Computed values

An O atom (bonded to 1 In, 2 Ga and 1 Zn; 2.62 Å from the defect) at interstitial H (charge -1; as H on metal; nearest metals Ga at 1.6 Å, Zn at 1.8 Å, Zn at 2.5 Å, Ga at 2.6 Å and Zn at 2.7 Å) in amorphous InGaZnO4 quenched at 3 K/ps was studied in DFT-r2SCAN (remark: such values missed their lab check; a learned potential made the glass; usually not the lowest form at this charge), where its C_Q(¹⁷O) equals 2.07 MHz and its quadrupolar asymmetry equals 0.65.

Within DFT-r2SCAN, an O atom (of a hydroxyl; neighbours In at 2.24 Å (which has 6 O), In at 2.27 Å (6 O), In at 2.33 Å (6 O); H at 1.007 Å; 1.01 Å from the defect) at interstitial H (charge +1; as a hydroxyl; nearest metals Zn at 2.2 Å, In at 2.5 Å, In at 2.5 Å, Zn at 2.7 Å and In at 2.8 Å) in non-crystalline In-Zn oxide of metal composition In:Zn = 5:1 (remark: such values missed their lab check; a learned potential made the glass; the sign means little, as η is near 1) is found to have a C_Q(¹⁷O) of 4.33 MHz and a quadrupolar asymmetry of 0.93.

Within HSE06 on r²SCAN geometries, an O atom (bonded to 2 Ga and 1 Zn; 3.49 Å from the defect) at interstitial H (charge -1; as a hydroxyl; nearest metals Ga at 2.5 Å, Ga at 2.5 Å, Zn at 2.9 Å, Ga at 3.0 Å and Ga at 3.2 Å) in non-crystalline Ga-Zn oxide of metal composition Ga:Zn = 2:1 (remark: such values missed their lab check; a learned potential made the glass; metals trap two of the electrons, and in HSE06 such forms are almost never as stable as charge +1; includes a lasting rearrangement of the glass) is found to have a C_Q(¹⁷O) of 4.84 MHz.

Within r²SCAN with semicore states, an O atom (bonded to 2 Ga and 1 Zn at 1.87 to 2.01 Å) in amorphous oxide with a metal composition of In:Ga:Zn = 1:2:1 (defect-free, quenched sample 1) (remark: such values missed their lab check; a learned potential made the glass) is found to have a C_Q(¹⁷O) of 4.27 MHz.

Within HSE06 on r²SCAN geometries, an O atom (bonded to 2 In and 2 Zn; 3.90 Å from the defect) at interstitial H (charge -1; as H on metal; nearest metals Ga at 1.6 Å, Zn at 1.9 Å, Zn at 2.3 Å, In at 3.0 Å and Zn at 3.2 Å) in amorphous In-Ga-Zn oxide (In:Ga:Zn = 1:1:2) (remark: such values missed their lab check; a learned potential made the glass; usually not the lowest form at this charge; includes a lasting rearrangement of the glass) is found to have a C_Q(¹⁷O) of 3.16 MHz.

Within LAK on r²SCAN geometries, an O atom (bonded to 2 Ga and 1 Zn at 1.85 to 2.01 Å) in amorphous In-Ga-Zn oxide (In:Ga:Zn = 10:1:1) (defect-free, quenched sample 2) (remark: such values missed their lab check; a learned potential made the glass) is found to have a C_Q(¹⁷O) of 3.95 MHz.

An O atom (bonded to 1 In and 3 Zn; 3.40 Å from the defect) at an O vacancy holding one H (charge +1; as H on metal; the missing O was bonded to 1 In, 1 Ga and 2 Zn; nearest metals Ga at 1.9 Å, Zn at 2.0 Å, Zn at 2.4 Å, In at 2.8 Å and Zn at 3.6 Å) in amorphous oxide with a metal composition of In:Ga:Zn = 1:3:6 was studied in HSE06 on r²SCAN geometries (remark: such values missed their lab check; a learned potential made the glass), where its C_Q(¹⁷O) equals 3.88 MHz.

Within LAK on r²SCAN geometries, an O atom (bonded to 1 In and 2 Ga; to 2 In and 2 Ga without the defect; 3.09 Å from the defect) at interstitial H (charge +1; as a hydroxyl; nearest metals Ga at 2.5 Å, Ga at 2.6 Å, Ga at 2.6 Å, In at 2.8 Å and In at 2.9 Å) in non-crystalline In-Ga oxide of metal composition In:Ga = 2:1 (remark: such values missed their lab check; a learned potential made the glass; the sign means little, as η is near 1) is found to have a C_Q(¹⁷O) of 3.15 MHz.

Within HSE06 on r²SCAN geometries, an O atom (bonded to 3 In and 1 Ga; 2.71 Å from the defect) at interstitial H (charge -1; as a hydroxyl; nearest metals In at 2.4 Å, In at 2.5 Å, Ga at 2.8 Å, In at 2.9 Å and In at 3.0 Å) in non-crystalline In-Ga oxide of metal composition In:Ga = 1:1 (remark: such values missed their lab check; a learned potential made the glass; it may ionize in a larger cell; metals trap two of the electrons, and in HSE06 such forms are almost never as stable as charge +1; includes a lasting rearrangement of the glass; the sign means little, as η is near 1) is found to have a C_Q(¹⁷O) of 3.05 MHz.

An O atom (bonded to 2 Ga and 1 Zn; 3.66 Å from the defect) at an O vacancy holding one H (charge +1; as H on metal; the missing O was bonded to 1 In and 2 Ga; nearest metals Ga at 1.9 Å, Ga at 1.9 Å, In at 2.7 Å, Zn at 3.4 Å and In at 3.5 Å) in amorphous oxide with a metal composition of In:Ga:Zn = 1:3:2 was studied in DFT-r2SCAN (remark: such values missed their lab check; a learned potential made the glass), where its C_Q(¹⁷O) equals 5.53 MHz and its quadrupolar asymmetry equals 0.14.

Within LAK on r²SCAN geometries, an O atom (bonded to 4 In; to 3 In without the defect; 3.90 Å from the defect) at an O vacancy holding one H (charge -1; as H on metal; the missing O was bonded to 2 In and 2 Ga; nearest metals In at 1.5 Å, Zn at 1.7 Å, In at 2.3 Å, Ga at 2.8 Å and Ga at 3.7 Å) in amorphous oxide with a metal composition of In:Ga:Zn = 4:2:3 (remark: such values missed their lab check; a learned potential made the glass; metals trap two of the electrons, and in HSE06 such forms are almost never as stable as charge +1; the sign means little, as η is near 1) is found to have a C_Q(¹⁷O) of -2.49 MHz.

Within HSE06 on r²SCAN geometries, an O atom (bonded to 1 Ga and 3 Zn at 1.84 to 2.10 Å) in amorphous Ga-Zn oxide (Ga:Zn = 1:2) (defect-free, quenched sample 1) (remark: such values missed their lab check; a learned potential made the glass) is found to have a C_Q(¹⁷O) of -2.16 MHz.

Within LAK on r²SCAN geometries, an O atom (bonded to 1 In and 3 Zn at 1.99 to 2.08 Å) in amorphous oxide with a metal composition of In:Ga:Zn = 3:1:2 (defect-free, quenched sample 6) (remark: such values missed their lab check; a learned potential made the glass; the sign means little, as η is near 1) is found to have a C_Q(¹⁷O) of 2.27 MHz.

Within HSE06 on r²SCAN geometries, an O atom (bonded to 1 In and 3 Zn; 2.49 Å from the defect) at an O vacancy (charge +2; the missing O was bonded to 2 In and 2 Zn; nearest metals In at 1.6 Å, Zn at 2.8 Å, In at 2.8 Å, Zn at 3.2 Å and Zn at 3.2 Å) in amorphous In-Zn oxide (In:Zn = 1:3) (remark: such values missed their lab check; a learned potential made the glass; includes a lasting rearrangement of the glass; the sign means little, as η is near 1) is found to have a C_Q(¹⁷O) of -2.37 MHz.

An O atom (bonded to 3 Ga at 1.86 to 2.16 Å) in amorphous Ga2O3 (defect-free, quenched sample 4) was studied in r²SCAN with semicore states (remark: such values missed their lab check; a learned potential made the glass), where its C_Q(¹⁷O) equals 3.41 MHz.

An O atom (bonded to 4 In; 2.75 Å from the defect) at an O vacancy (charge +2; the missing O was bonded to 4 In; nearest metals In at 2.3 Å, In at 2.3 Å, In at 2.5 Å, In at 3.0 Å and In at 3.2 Å) in amorphous In-Ga oxide (In:Ga = 3:1) was studied in DFT-r2SCAN (remark: such values missed their lab check; a learned potential made the glass; includes a lasting rearrangement of the glass), where its C_Q(¹⁷O) equals -2.10 MHz and its quadrupolar asymmetry equals 0.58.

An O atom (bonded to 2 In, 1 Ga and 1 Zn; 2.78 Å from the defect) at an O vacancy holding one H (charge -1; as H on metal; the missing O was bonded to 2 In and 2 Ga; nearest metals Ga at 1.8 Å, Ga at 2.2 Å, In at 2.3 Å, In at 2.3 Å and Ga at 3.4 Å) in amorphous In-Ga-Zn oxide (In:Ga:Zn = 4:1:1) was studied in LAK on r²SCAN geometries (remark: such values missed their lab check; a learned potential made the glass; the structure isn't a minimum in HSE06; it may ionize in a larger cell; metals trap two of the electrons, and in HSE06 such forms are almost never as stable as charge +1), where its C_Q(¹⁷O) equals -1.75 MHz.

An O atom (bonded to 2 Ga and 1 Zn at 1.81 to 2.08 Å) in amorphous oxide with a metal composition of In:Ga:Zn = 2:2:1 (defect-free, quenched sample 6) was studied in LAK on r²SCAN geometries (remark: such values missed their lab check; a learned potential made the glass), where its C_Q(¹⁷O) equals 4.60 MHz.